Relaxed structures from a DFT study of interstitial N at the threading edge (a-type) dislocation in AlN (P63mc)

They can include metastable forms and reference structures, such as a clean host or a free molecule. Learned potentials proposed many of the starting structures, and made any amorphous part.

The defect in the dipole's cell (Al340N341, charge +1), relaxed in r2SCAN:
681
Lattice="26.4386 0 -0.0002 1.6211 26.9622 -0.0001 0 0 9.9566" pbc="T T T"
Al 16.426 16.694 0.003
Al 18.072 19.347 0.029
Al 15.087 19.527 0.008
Al 20.027 22.014 0.049
Al 16.905 22.132 0.009
Al 13.728 22.269 0.001
Al 18.753 24.671 0.008
Al 15.457 24.843 0.001
N 8.988 9.054 1.82
N 25.074 16.458 1.85
N 20.9 19.117 1.84
N 23.617 19.192 1.791
N 24.218 21.663 1.837
N 22.178 0.131 1.901
N 18.914 0.169 1.911
N 25.473 0.234 1.896
N 2.367 0.42 1.895
N 15.594 0.357 1.909
N 5.689 0.592 1.899
N 12.272 0.559 1.907
N 8.981 0.661 1.904
N 20.565 2.809 1.898
N 23.796 2.82 1.895
N 0.627 2.924 1.895
N 17.323 2.891 1.903
N 3.948 3.098 1.897
N 14.021 3.069 1.904
N 7.311 3.302 1.902
N 10.665 3.291 1.905
N 19.009 5.514 1.895
N 22.184 5.476 1.892
N 25.369 5.518 1.891
N 2.155 5.642 1.895
N 15.805 5.632 1.902
N 12.521 5.849 1.909
N 5.453 5.858 1.904
N 8.984 6.242 1.933
N 20.663 8.19 1.884
N 23.723 8.186 1.882
N 17.622 8.286 1.887
N 26.775 8.277 1.881
N 3.336 8.46 1.877
N 14.634 8.463 1.884
N 6.213 8.745 1.854
N 11.761 8.742 1.859
N 22.198 10.892 1.875
N 25.179 10.947 1.872
N 19.221 10.965 1.88
N 1.686 11.125 1.873
N 16.282 11.143 1.883
N 4.593 11.366 1.868
N 13.379 11.374 1.875
N 7.49 11.613 1.856
N 10.485 11.614 1.858
N 20.734 13.635 1.871
N 23.676 13.615 1.862
N 17.818 13.824 1.883
N 26.59 13.794 1.866
N 3.064 14.019 1.87
N 14.908 14.042 1.883
N 5.992 14.228 1.868
N 11.982 14.237 1.875
N 8.988 14.303 1.869
N 22.222 16.287 1.853
N 19.34 16.486 1.88
N 1.54 16.679 1.869
N 16.437 16.718 1.892
N 4.481 16.872 1.873
N 13.492 16.892 1.886
N 7.477 16.975 1.875
N 10.496 16.982 1.879
N 26.399 19.325 1.861
N 18.049 19.377 1.909
N 2.896 19.507 1.872
N 15.079 19.543 1.897
N 5.92 19.625 1.878
N 12.047 19.644 1.889
N 8.983 19.673 1.883
N 20.141 21.895 1.909
N 27.445 22.049 1.876
N 16.907 22.121 1.91
N 4.205 22.212 1.885
N 7.387 22.308 1.889
N 10.558 22.326 1.895
N 13.726 22.262 1.902
N 22.159 24.366 1.924
N 25.506 24.476 1.894
N 18.775 24.609 1.92
N 2.423 24.717 1.892
N 15.462 24.818 1.911
N 5.715 24.88 1.893
N 12.204 24.946 1.903
N 8.968 24.966 1.898
Al 22.233 18.022 2.445
N 23.373 20.552 2.444
Al 18.931 1.993 2.48
Al 22.18 1.954 2.476
Al 25.45 2.044 2.473
Al 2.323 2.214 2.475
Al 15.636 2.162 2.483
Al 5.66 2.396 2.476
Al 12.308 2.367 2.482
Al 8.985 2.477 2.479
Al 20.587 4.615 2.478
Al 23.784 4.624 2.476
Al 0.569 4.722 2.476
Al 17.382 4.696 2.481
Al 3.844 4.887 2.479
Al 14.123 4.865 2.484
Al 7.209 5.095 2.499
Al 10.772 5.084 2.504
Al 19.11 7.314 2.482
Al 22.191 7.274 2.479
Al 25.279 7.315 2.478
Al 1.907 7.434 2.48
Al 16.057 7.429 2.485
Al 4.906 7.623 2.482
Al 13.068 7.618 2.487
Al 7.731 7.927 2.491
Al 10.242 7.924 2.492
Al 20.688 9.981 2.48
Al 23.704 9.976 2.477
Al 17.696 10.082 2.483
Al 26.706 10.07 2.475
Al 3.222 10.257 2.474
Al 14.75 10.264 2.481
Al 6.125 10.518 2.472
Al 11.851 10.518 2.476
Al 8.988 10.752 2.472
Al 19.224 12.749 2.481
Al 22.199 12.668 2.475
Al 25.181 12.727 2.471
Al 1.677 12.917 2.47
Al 16.296 12.94 2.482
Al 4.592 13.15 2.472
Al 13.385 13.162 2.48
Al 7.508 13.361 2.476
Al 10.47 13.364 2.479
Al 20.721 15.4 2.479
Al 23.692 15.372 2.469
Al 17.818 15.612 2.488
Al 26.599 15.576 2.462
Al 3.071 15.806 2.47
Al 14.909 15.834 2.486
Al 6.007 16 2.475
Al 11.97 16.01 2.483
Al 8.989 16.071 2.479
Al 25.075 18.215 2.458
Al 19.397 18.258 2.498
Al 1.491 18.463 2.469
Al 16.503 18.509 2.499
Al 4.444 18.653 2.472
Al 13.531 18.676 2.488
Al 7.465 18.754 2.476
Al 10.507 18.761 2.481
Al 18.402 21.134 2.52
Al 25.97 21.051 2.457
Al 2.668 21.279 2.46
Al 15.262 21.323 2.492
Al 5.827 21.407 2.47
Al 12.12 21.428 2.482
Al 8.977 21.457 2.476
Al 23.88 23.564 2.452
Al 20.384 23.687 2.515
Al 27.263 23.823 2.462
Al 17.052 23.907 2.496
Al 4.115 23.996 2.469
Al 7.362 24.097 2.474
Al 10.579 24.117 2.479
Al 13.798 24.052 2.486
Al 22.164 26.239 2.48
Al 25.467 26.313 2.464
Al 18.83 26.418 2.49
Al 2.367 26.508 2.471
Al 15.51 26.618 2.485
Al 5.685 26.674 2.473
Al 12.226 26.748 2.48
Al 8.968 26.766 2.476
Al 21.453 20.727 2.633
N 7.7 7.836 4.343
N 10.274 7.832 4.345
N 8.989 10.722 4.329
N 23.696 15.35 4.341
N 26.612 15.553 4.348
N 22.197 17.968 4.299
N 25.037 18.179 4.324
N 18.929 2.01 4.392
N 22.18 1.97 4.387
N 25.452 2.071 4.382
N 2.323 2.242 4.384
N 15.636 2.184 4.394
N 5.663 2.423 4.391
N 12.305 2.391 4.397
N 8.985 2.499 4.394
N 20.589 4.625 4.383
N 23.783 4.637 4.38
N 0.565 4.74 4.38
N 17.386 4.708 4.386
N 3.838 4.909 4.385
N 14.129 4.882 4.391
N 7.223 5.126 4.394
N 10.755 5.115 4.397
N 19.115 7.31 4.374
N 22.191 7.274 4.372
N 25.274 7.315 4.37
N 1.892 7.428 4.367
N 16.073 7.418 4.374
N 4.874 7.599 4.361
N 13.1 7.59 4.367
N 20.686 9.971 4.368
N 23.706 9.968 4.364
N 17.691 10.066 4.371
N 26.711 10.058 4.363
N 3.227 10.238 4.362
N 14.746 10.243 4.37
N 6.129 10.49 4.352
N 11.847 10.489 4.357
N 19.21 12.729 4.366
N 22.197 12.655 4.359
N 25.192 12.711 4.356
N 1.692 12.897 4.359
N 16.282 12.918 4.373
N 4.605 13.131 4.359
N 13.372 13.141 4.368
N 7.515 13.342 4.351
N 10.462 13.344 4.354
N 20.704 15.371 4.354
N 17.805 15.591 4.376
N 3.078 15.792 4.36
N 14.899 15.815 4.377
N 6.013 15.987 4.36
N 11.963 15.997 4.368
N 8.988 16.06 4.362
N 19.395 18.237 4.381
N 1.458 18.455 4.359
N 16.509 18.495 4.39
N 4.431 18.647 4.366
N 13.533 18.668 4.382
N 7.46 18.752 4.37
N 10.506 18.758 4.375
N 18.437 21.149 4.428
N 25.877 21.08 4.387
N 2.634 21.286 4.378
N 15.278 21.329 4.403
N 5.814 21.415 4.378
N 12.125 21.434 4.389
N 8.975 21.464 4.381
N 23.875 23.596 4.364
N 20.392 23.694 4.425
N 27.247 23.849 4.38
N 17.062 23.924 4.41
N 4.107 24.015 4.382
N 7.36 24.114 4.384
N 10.58 24.132 4.389
N 13.802 24.068 4.397
N 22.16 26.253 4.398
N 25.47 26.349 4.38
N 18.831 26.438 4.403
N 2.365 26.537 4.383
N 15.509 26.641 4.399
N 5.685 26.7 4.386
N 8.969 26.788 4.389
N 12.226 26.768 4.394
N 21.486 20.751 4.491
Al 5.441 5.868 4.939
Al 12.533 5.857 4.943
Al 8.984 6.3 4.862
Al 8.988 8.995 4.942
Al 22.203 16.232 4.949
Al 18.902 0.207 4.97
Al 22.178 0.17 4.964
Al 25.487 0.282 4.96
Al 15.586 0.389 4.974
Al 2.374 0.455 4.962
Al 5.693 0.619 4.963
Al 12.267 0.585 4.97
Al 8.98 0.683 4.965
Al 20.564 2.833 4.965
Al 23.799 2.847 4.962
Al 17.318 2.918 4.967
Al 0.633 2.957 4.96
Al 3.949 3.128 4.959
Al 14.018 3.096 4.965
Al 7.312 3.33 4.955
Al 10.663 3.319 4.958
Al 19.012 5.525 4.964
Al 22.185 5.488 4.962
Al 25.367 5.532 4.959
Al 15.813 5.643 4.96
Al 2.148 5.656 4.955
Al 20.663 8.185 4.966
Al 23.723 8.183 4.963
Al 17.623 8.276 4.968
Al 26.774 8.27 4.962
Al 3.331 8.445 4.962
Al 14.639 8.447 4.968
Al 6.218 8.709 4.955
Al 11.757 8.705 4.958
Al 19.212 10.946 4.969
Al 22.197 10.877 4.966
Al 25.187 10.93 4.963
Al 1.699 11.103 4.961
Al 16.27 11.12 4.97
Al 4.607 11.341 4.96
Al 13.366 11.349 4.967
Al 7.503 11.583 4.96
Al 10.474 11.584 4.962
Al 20.719 13.604 4.969
Al 23.682 13.585 4.962
Al 17.8 13.797 4.974
Al 26.61 13.762 4.959
Al 3.083 13.995 4.961
Al 14.89 14.016 4.972
Al 6.008 14.206 4.963
Al 11.967 14.215 4.969
Al 8.988 14.285 4.964
Al 25.094 16.392 4.958
Al 19.323 16.456 4.983
Al 1.552 16.654 4.961
Al 16.423 16.693 4.981
Al 4.492 16.854 4.964
Al 13.481 16.873 4.977
Al 7.482 16.963 4.966
Al 10.492 16.969 4.97
Al 23.533 18.937 4.984
Al 20.897 19.082 5.048
Al 26.353 19.297 4.97
Al 18.056 19.356 4.998
Al 2.879 19.494 4.968
Al 15.081 19.53 4.988
Al 5.915 19.62 4.968
Al 12.047 19.638 4.977
Al 8.982 19.67 4.971
Al 24.249 21.896 5.006
Al 16.912 22.13 5.004
Al 27.437 22.072 4.976
Al 4.2 22.224 4.966
Al 7.387 22.318 4.968
Al 10.558 22.335 4.973
Al 13.726 22.27 4.982
Al 22.124 24.43 4.974
Al 18.767 24.639 4.992
Al 25.541 24.566 4.958
Al 2.432 24.752 4.963
Al 15.458 24.841 4.981
Al 5.719 24.904 4.965
Al 8.969 24.985 4.968
Al 12.203 24.964 4.973
Al 20.157 21.895 5.095
N 6.213 8.745 6.833
N 11.761 8.742 6.837
N 8.988 9.054 6.799
N 25.181 10.943 6.849
N 4.593 11.366 6.847
N 7.49 11.613 6.834
N 10.485 11.615 6.837
N 20.727 13.618 6.847
N 23.678 13.598 6.838
N 26.593 13.789 6.846
N 3.063 14.021 6.849
N 5.992 14.229 6.846
N 8.987 14.303 6.847
N 22.209 16.227 6.809
N 25.077 16.434 6.834
N 1.534 16.681 6.847
N 23.521 19.072 6.805
N 26.351 19.323 6.838
N 22.178 0.143 6.88
N 18.911 0.183 6.887
N 25.476 0.244 6.874
N 2.366 0.419 6.874
N 15.593 0.36 6.888
N 5.689 0.591 6.877
N 12.273 0.559 6.886
N 8.981 0.66 6.882
N 20.565 2.814 6.876
N 23.797 2.824 6.873
N 0.629 2.927 6.873
N 17.321 2.895 6.881
N 3.948 3.098 6.875
N 14.02 3.07 6.882
N 7.311 3.302 6.88
N 10.665 3.291 6.883
N 19.008 5.515 6.874
N 22.184 5.477 6.87
N 25.37 5.518 6.869
N 2.156 5.642 6.874
N 15.804 5.633 6.88
N 12.521 5.849 6.887
N 5.453 5.858 6.882
N 8.984 6.242 6.911
N 20.662 8.188 6.862
N 23.724 8.184 6.86
N 17.621 8.284 6.865
N 26.776 8.276 6.859
N 3.336 8.46 6.855
N 14.634 8.464 6.862
N 22.197 10.887 6.852
N 19.219 10.96 6.857
N 1.687 11.124 6.852
N 16.281 11.144 6.862
N 13.379 11.374 6.854
N 17.818 13.825 6.863
N 14.908 14.043 6.862
N 11.981 14.238 6.853
N 19.344 16.491 6.869
N 16.437 16.72 6.871
N 4.478 16.873 6.851
N 13.492 16.892 6.864
N 7.476 16.976 6.853
N 10.495 16.982 6.858
N 20.942 19.124 6.916
N 18.061 19.379 6.882
N 2.875 19.506 6.852
N 15.084 19.542 6.877
N 5.912 19.625 6.858
N 12.048 19.644 6.868
N 8.981 19.672 6.862
N 24.031 21.799 6.852
N 27.392 22.042 6.87
N 16.935 22.112 6.907
N 4.189 22.208 6.867
N 7.383 22.306 6.869
N 10.559 22.325 6.874
N 13.733 22.259 6.884
N 22.151 24.414 6.896
N 25.507 24.513 6.872
N 18.78 24.615 6.905
N 2.417 24.714 6.871
N 15.467 24.815 6.891
N 5.712 24.877 6.872
N 12.206 24.944 6.882
N 8.967 24.965 6.876
N 20.21 21.891 6.974
Al 22.292 20.591 7.342
Al 25.184 12.72 7.45
Al 1.679 12.916 7.449
Al 23.69 15.351 7.444
Al 26.599 15.572 7.447
Al 3.067 15.81 7.449
Al 22.208 17.931 7.446
Al 25.016 18.207 7.43
Al 1.457 18.469 7.448
Al 25.837 21.056 7.424
Al 2.637 21.277 7.445
Al 5.818 21.406 7.449
Al 23.852 23.611 7.439
Al 27.245 23.826 7.445
Al 4.109 23.994 7.449
Al 18.929 2 7.458
Al 22.18 1.961 7.454
Al 25.452 2.049 7.453
Al 2.323 2.214 7.453
Al 15.636 2.163 7.46
Al 5.66 2.396 7.455
Al 12.309 2.367 7.46
Al 8.985 2.476 7.457
Al 20.587 4.617 7.457
Al 23.785 4.627 7.454
Al 0.57 4.723 7.455
Al 17.38 4.698 7.459
Al 3.845 4.887 7.457
Al 14.123 4.865 7.462
Al 7.209 5.095 7.478
Al 10.772 5.084 7.482
Al 19.109 7.314 7.46
Al 22.191 7.274 7.457
Al 25.279 7.315 7.456
Al 1.908 7.434 7.458
Al 16.056 7.429 7.464
Al 4.906 7.623 7.461
Al 13.067 7.618 7.465
Al 7.731 7.927 7.469
Al 10.242 7.924 7.47
Al 20.687 9.978 7.458
Al 23.705 9.974 7.454
Al 17.694 10.08 7.461
Al 26.708 10.068 7.454
Al 3.223 10.257 7.453
Al 14.749 10.265 7.46
Al 6.125 10.518 7.45
Al 11.851 10.519 7.454
Al 8.988 10.752 7.45
Al 19.219 12.742 7.46
Al 22.197 12.661 7.452
Al 16.295 12.941 7.461
Al 4.591 13.152 7.45
Al 13.385 13.163 7.458
Al 7.507 13.362 7.454
Al 10.469 13.364 7.457
Al 20.712 15.377 7.456
Al 17.819 15.618 7.466
Al 14.91 15.836 7.464
Al 6.005 16.001 7.454
Al 11.97 16.011 7.461
Al 8.988 16.072 7.457
Al 19.421 18.283 7.477
Al 16.518 18.514 7.472
Al 4.431 18.655 7.451
Al 13.536 18.677 7.465
Al 7.46 18.755 7.454
Al 10.507 18.762 7.459
Al 18.507 21.138 7.458
Al 15.282 21.322 7.465
Al 12.124 21.428 7.46
Al 8.976 21.456 7.455
Al 20.404 23.664 7.467
Al 17.067 23.902 7.467
Al 7.36 24.096 7.453
Al 10.58 24.116 7.458
Al 13.802 24.051 7.463
Al 22.157 26.256 7.455
Al 25.469 26.33 7.45
Al 18.832 26.42 7.46
Al 2.365 26.507 7.45
Al 15.512 26.616 7.462
Al 5.683 26.673 7.452
Al 12.227 26.747 7.458
Al 8.967 26.765 7.455
N 25.275 7.314 9.348
N 1.893 7.427 9.346
N 4.874 7.599 9.34
N 13.1 7.591 9.345
N 7.7 7.836 9.321
N 10.274 7.832 9.323
N 20.685 9.969 9.346
N 23.707 9.966 9.343
N 17.69 10.065 9.349
N 26.712 10.056 9.341
N 3.227 10.238 9.341
N 14.746 10.244 9.349
N 6.128 10.491 9.331
N 11.848 10.489 9.335
N 8.988 10.723 9.307
N 22.197 12.65 9.338
N 19.208 12.725 9.346
N 25.195 12.705 9.334
N 1.691 12.899 9.338
N 4.604 13.132 9.337
N 13.372 13.141 9.346
N 7.515 13.343 9.329
N 10.462 13.345 9.333
N 23.701 15.331 9.321
N 20.705 15.356 9.337
N 26.606 15.557 9.332
N 3.074 15.794 9.338
N 6.011 15.988 9.339
N 11.964 15.997 9.347
N 8.988 16.061 9.341
N 22.223 17.888 9.307
N 25.014 18.186 9.305
N 1.447 18.458 9.337
N 4.426 18.648 9.344
N 7.459 18.752 9.348
N 22.478 20.64 9.319
N 25.811 21.068 9.337
N 18.929 2.014 9.371
N 22.181 1.972 9.366
N 25.452 2.068 9.362
N 2.322 2.24 9.363
N 15.635 2.188 9.372
N 5.662 2.422 9.369
N 12.305 2.392 9.375
N 8.985 2.498 9.373
N 20.589 4.625 9.361
N 23.784 4.637 9.359
N 0.565 4.739 9.359
N 17.385 4.709 9.365
N 3.838 4.908 9.363
N 14.128 4.883 9.369
N 7.222 5.126 9.372
N 10.755 5.116 9.375
N 19.115 7.309 9.353
N 22.192 7.273 9.351
N 16.072 7.418 9.352
N 16.283 12.921 9.351
N 17.812 15.599 9.354
N 14.903 15.817 9.355
N 19.422 18.262 9.36
N 16.525 18.499 9.369
N 13.538 18.668 9.36
N 10.507 18.758 9.353
N 18.482 21.136 9.399
N 2.618 21.285 9.355
N 15.287 21.325 9.378
N 5.81 21.415 9.356
N 12.128 21.433 9.366
N 8.975 21.464 9.359
N 23.857 23.609 9.375
N 20.406 23.719 9.403
N 27.236 23.846 9.359
N 17.07 23.923 9.388
N 4.103 24.014 9.36
N 7.359 24.114 9.362
N 10.581 24.131 9.367
N 13.805 24.067 9.375
N 22.157 26.262 9.381
N 25.468 26.341 9.368
N 2.363 26.533 9.362
N 18.831 26.452 9.378
N 15.511 26.641 9.377
N 5.684 26.698 9.364
N 8.969 26.787 9.368
N 12.226 26.767 9.372
Al 8.984 6.3 9.841
Al 23.498 19.061 9.843
Al 24.02 21.781 9.846
Al 18.905 0.213 9.95
Al 22.18 0.17 9.941
Al 25.484 0.275 9.938
Al 2.372 0.452 9.94
Al 5.692 0.618 9.941
Al 12.267 0.586 9.948
Al 8.98 0.682 9.943
Al 20.565 2.834 9.944
Al 23.8 2.847 9.94
Al 17.318 2.92 9.945
Al 0.632 2.954 9.938
Al 3.949 3.127 9.937
Al 14.017 3.098 9.943
Al 7.312 3.33 9.933
Al 10.663 3.319 9.936
Al 19.012 5.525 9.942
Al 22.185 5.487 9.941
Al 25.368 5.531 9.938
Al 15.813 5.643 9.939
Al 2.148 5.655 9.933
Al 5.441 5.868 9.917
Al 12.533 5.858 9.921
Al 20.662 8.185 9.944
Al 23.724 8.182 9.942
Al 17.623 8.276 9.947
Al 26.774 8.269 9.941
Al 3.331 8.445 9.94
Al 14.639 8.447 9.946
Al 6.218 8.709 9.933
Al 11.757 8.706 9.936
Al 8.988 8.995 9.92
Al 19.211 10.944 9.949
Al 22.197 10.873 9.945
Al 25.189 10.927 9.942
Al 1.698 11.104 9.939
Al 16.27 11.122 9.948
Al 4.607 11.342 9.939
Al 13.366 11.349 9.945
Al 7.502 11.583 9.938
Al 10.474 11.584 9.941
Al 20.718 13.595 9.949
Al 23.686 13.576 9.941
Al 26.608 13.766 9.936
Al 3.082 13.996 9.938
Al 6.008 14.207 9.941
Al 11.967 14.215 9.947
Al 8.988 14.285 9.942
Al 22.211 16.194 9.949
Al 25.081 16.411 9.923
Al 1.547 16.658 9.936
Al 4.49 16.855 9.942
Al 7.481 16.964 9.944
Al 10.492 16.969 9.948
Al 20.978 19.051 9.936
Al 26.332 19.305 9.93
Al 2.871 19.494 9.942
Al 5.913 19.62 9.945
Al 8.982 19.67 9.948
Al 27.392 22.057 9.924
Al 4.191 22.223 9.94
Al 7.385 22.318 9.945
Al 10.558 22.334 9.95
Al 25.518 24.537 9.931
Al 2.425 24.745 9.939
Al 5.717 24.902 9.942
Al 8.969 24.984 9.946
Al 15.583 0.396 9.951
Al 17.803 13.8 9.95
Al 14.891 14.017 9.951
Al 19.337 16.459 9.954
Al 13.482 16.873 9.955
Al 12.049 19.638 9.955
Al 22.148 24.443 9.954
Al 12.203 24.963 9.951
